First-principles data

Compound  System  Method  Remark  Result
single N-for-O substitution in an amorphous oxide with cation composition In:Ga:Zn = 1:4:1  at an O site originally bonded to Ga at 1.88 Å, Ga at 1.89 Å, Ga at 2.00 Å, Fermi level at the conduction band minimum, against ½N2 and ½O2  DD-PBE0  a learned potential made the glass; not checked against measurements, and a related check on crystals missed; one site in one model; may include the glass's own relaxation  E^f (q = -1) 2.94 eV
interstitial Cl in amorphous In-Ga-Zn oxide (In:Ga:Zn = 1:1:4)  at a site where it rests at charge -1 as a chloride ion, with Cl bonded to Zn at 2.39 Å, Zn at 2.46 Å, Zn at 2.66 Å, Fermi level at the conduction band minimum, against ½Cl2  DD-PBE0  a learned potential made the glass; not checked against measurements; one site in one model  E^f (q = -1) -1.24 eV
missing O atom near the interface of amorphous HfO2 with amorphous InGa3Zn2O8  0.7 Å into the amorphous InGa3Zn2O8 from interface 2, at a site bonded to 1 Ga + 1 Hf + 1 Zn, Fermi level at the VBM of amorphous InGa3Zn2O8, against O2 molecules  HSE06  one site in one model; not converged with the cell's size; a lower structure may be missing; not checked against measurements  defect formation energy E_f for q = +2 -1.93 eV
CH2N(C)CHC adsorbed on δ-Ni2Si(100) (b < a < c setting) with Ni termination  -  rev-vdW-DF2  this method missed its lab check  formation energy taking CH4(g), NH3(g) and H2(g) as reference states 7.00 eV
interstitial N2 in amorphous InGaZnO_x (In:Ga:Zn = 3:1:2)  at a site beside a void where it rests at charge 0 as an N2 molecule, with N bonded to Zn at 2.18 Å, and N bonded to Zn at 2.28 Å, Fermi level at the conduction band minimum, against N2 gas  HISS  a learned potential made the glass; not checked against measurements; without dispersion; one site in one model  E^f (q = 0) 1.23 eV
Rh(CH3C(O)CHC(CH2)O)(acac)2 adsorbed on Rh(211)  acac: acetylacetonate  rev-vdW-DF2  this method missed its lab check  formation energy referenced to solid Rh and gas-phase CH4, H2O and H2 12.72 eV
cyclo[CCH2CHCHCHCHCHCH] adsorbed on Al-terminated θ-CuAl2(001)  -  optB88-vdW//rev-vdW-DF2  the same calculation in rev-vdW-DF2 missed its lab check  formation energy with CH4(g) and H2(g) as reference states 8.32 eV
Mo(PF3)5/MoSi2(10-11) (hexagonal phase, Si termination)  -  optB88-vdW//rev-vdW-DF2  the same calculation in rev-vdW-DF2 missed its lab check  formation energy referenced to solid Mo and gas-phase HF, PH3 and H2 -11.12 eV
self-trapped holes (a peroxide at charge +2) in amorphous In-Ga-Zn oxide (In:Ga:Zn = 5:1:3)  on atoms within a few Å of an O site at the top of the valence band, originally bonded to Zn at 1.89 Å, In at 2.07 Å, In at 2.24 Å, In at 2.24 Å, Fermi level at the conduction band minimum, against the perfect film  DD-PBE0  a learned potential made the glass; not checked against measurements, and a related check on crystals missed; one site in one model  E^f (q = +2) 3.19 eV
self-trapped holes (a peroxide at charge +2) in amorphous In-Ga oxide (In:Ga = 2:1)  on atoms within a few Å of an O site at the top of the valence band, originally bonded to Ga at 1.82 Å, In at 2.11 Å, In at 2.25 Å, Fermi level at the conduction band minimum, against the perfect film  HISS  a learned potential made the glass; not checked against measurements, and a related check on crystals missed; one site in one model  E^f (q = +2) 3.74 eV
CCHCHC(O)CHC/Ru(10-15)  -  rev-vdW-DF2  this method missed its lab check  formation energy taking CH4(g), H2O(g) and H2(g) as reference states 5.40 eV
Ta(NH3)Br adsorbed on the N termination of epsilon-TaN(10-11)  -  rev-vdW-DF2  this method missed its lab check  formation energy referenced to solid Ta and gas-phase HBr, NH3 and H2 -2.72 eV
CH3CH(CH2)NC(CH3)O/Co(0001)  -  optB88-vdW//rev-vdW-DF2  the same calculation in rev-vdW-DF2 missed its lab check  formation energy with CH4(g), NH3(g), H2O(g) and H2(g) as reference species 3.68 eV
MoO2(HBr)NBr(ads) on β-Mo2N(001) (Mo/N-term.)  -  r2SCAN+rVV10//rev-vdW-DF2  the same calculation in rev-vdW-DF2 missed its lab check  formation energy referenced to solid Mo and gas-phase HBr, NH3, H2O and H2 -4.53 eV
Al(CH3CH(CH2)CH3)(Me-amd) adsorbed on Al/Sc-terminated Al3Sc(111)  Me-amd: N,N'-dimethylacetamidinate  r2SCAN+rVV10//rev-vdW-DF2  the same calculation in rev-vdW-DF2 missed its lab check  formation energy referenced to solid Al and gas-phase CH4, NH3 and H2 5.32 eV
Ge vacancy near the SiO2/Si0.75Ge0.25(001) interface (Si0.75Ge0.25 strained to Si)  7.7 Å into the Si0.75Ge0.25 from interface 1, at a site bonded to 1 Ge + 3 Si, Fermi level at the VBM of Si0.75Ge0.25, against Ge  HISS  one site in one model; not checked against measurements  defect formation energy E_f for q = +1 4.19 eV; defect formation energy E_f for q = 0 4.47 eV
interstitial O near the interface of amorphous Al2O3 on amorphous InGaZnO4  5.3 Å into the amorphous InGaZnO4 from interface 2, bonded to 1 Ga + 1 O + 1 Zn at charge +2, bonded to 1 Ga + 2 In at charge -2, Fermi level at the VBM of amorphous InGaZnO4, against O2 molecules  HISS  one site in one model; not converged with the cell's size; its depth differs with its charge; not checked against measurements  defect formation energy E_f for q = -2 5.89 eV
SiHI2 adsorbed on Si-terminated C54-TiSi2(111)  -  RPBE//rev-vdW-DF2  the same calculation in rev-vdW-DF2 missed its lab check  formation energy taking HI(g), SiH4(g) and H2(g) as reference states -1.47 eV
interstitial F in amorphous In-Ga-Zn oxide (In:Ga:Zn = 3:1:1)  at a site where it rests at charge -1 as a fluoride ion, with F bonded to In at 2.23 Å, In at 2.34 Å, In at 2.53 Å, Fermi level at the conduction band minimum, against ½F2  HSE06 (relaxed in HSE06)  a learned potential made the glass; not checked against measurements; one site in one model  E^f (q = -1) -2.91 eV
SiCl2CH3/Cu(111)  -  rev-vdW-DF2  this method missed its lab check  formation energy with CH4(g), SiH4(g), HCl(g) and H2(g) as reference species -2.18 eV
interstitial H near the interface of SiO2 on the polar faces of GaN  4.8 Å into the GaN from interface 2, the N face, (000-1), of GaN against SiO2, bonded to 1 N at charge +1, bonded to 3 Ga at charge -1, Fermi level at the VBM of GaN, against H2 molecules  HSE06  one site in one model; not checked against measurements  defect formation energy E_f for q = +1 -0.83 eV; defect formation energy E_f for q = 0 2.97 eV; defect formation energy E_f for q = -1 4.82 eV
SiHF adsorbed on Si-terminated ZrSi2(021) (axes c < a < b)  -  r2SCAN+rVV10//rev-vdW-DF2  the same calculation in rev-vdW-DF2 missed its lab check  formation energy taking HF(g), SiH4(g) and H2(g) as reference states -2.04 eV
F on O's site in amorphous In-Ga oxide (In:Ga = 1:2)  mean over 3 sites with 1 In + 1 Ga around the defect's anion, Fermi level at the conduction band minimum, against ½F2 and ½O2  HSE06  a learned potential made the glass; not checked against measurements; some sites trap no further electrons  E^f (q = +1) -0.59 eV
low-density amorphous InGaZnO4 (mass density 5.24 g/cm³) containing an O_i defect  at a site where it rests at charge 0 as a peroxide ion, with O bonded to Ga at 1.89 Å, Zn at 2.11 Å, and O bonded to Ga at 1.93 Å, Zn at 2.18 Å, Fermi level at the conduction band minimum, against ½O2  HSE06  a learned potential made the glass; not checked against measurements, and a related check on crystals missed; one site in one model  E^f (q = 0) 0.74 eV; E^f (q = -2) -1.44 eV
Al(CH3CH(CH3)O)I adsorbed on Al-terminated γ-TiAl(110)  -  RPBE//rev-vdW-DF2  the same calculation in rev-vdW-DF2 missed its lab check  formation energy referenced to solid Al and gas-phase CH4, H2O, HI and H2 -0.20 eV
SiHOC(CF3)(CHC(CF3)(O)) adsorbate on Ir(211)  -  rev-vdW-DF2  this method missed its lab check  E_f vs. H2O(g), CH4(g), SiH4(g), HF(g) and H2(g) 5.33 eV
Ni(cyclo[C(CHCH3)CHCHCHCH])(EtCp) adsorbed on Al/Ni-terminated NiAl(110)  -  r2SCAN+rVV10//rev-vdW-DF2  the same calculation in rev-vdW-DF2 missed its lab check  E_f [reference phases: Ni(s), CH4(g), H2(g)] 15.62 eV
O interstitial in 5:1:6 (In:Ga:Zn) amorphous In-Ga-Zn oxide  at a site where it rests at charge 0 as a peroxide ion, with O bonded to In at 2.20 Å, In at 2.28 Å, In at 2.55 Å, and O bonded to In at 2.23 Å, In at 2.28 Å, Zn at 2.40 Å, Fermi level at the conduction band minimum, against ½O2  HSE06 (relaxed in HSE06)  a learned potential made the glass; not checked against measurements, and a related check on crystals missed; one site in one model; includes a lasting rearrangement of the glass  E^f (q = -2) -0.68 eV
Mo(C2H5)Cl3/Mo(110)  -  RPBE//rev-vdW-DF2  the same calculation in rev-vdW-DF2 missed its lab check; a bond is so stretched that an adsorbate may be little more than its pieces  formation energy referenced to solid Mo and gas-phase CH4, HCl and H2 -1.47 eV
Si-terminated tetragonal WSi2(112) with adsorbed cyclo[CCCCHCHCH]  -  rev-vdW-DF2  this method missed its lab check  formation energy with CH4(g) and H2(g) as reference states 6.69 eV
CHNH2 adsorbed on Co/Si-terminated CoSi2(110)  -  rev-vdW-DF2  this method missed its lab check  formation energy taking CH4(g), NH3(g) and H2(g) as reference states 0.77 eV
O interstitial in amorphous In-Zn-O (In:Zn = 1:2)  at a site where it rests at charge 0 as a peroxide ion, with O bonded to In at 2.23 Å, In at 2.32 Å, and O bonded to In at 2.19 Å, In at 2.29 Å, In at 2.41 Å, Fermi level at the conduction band minimum, against ½O2  HSE06  a learned potential made the glass; not checked against measurements, and a related check on crystals missed; one site in one model  E^f (q = 0) 0.82 eV; E^f (q = -2) -0.61 eV